DFT results

## Mn1 Na2 O8 Sr1 V2 (space group P21/c), titanium interstitial
r²SCAN+U results
remark: with one V atom pushed out of its site, with the framework broken
binding energy (BE) of one additional Ti atom: 0.22 eV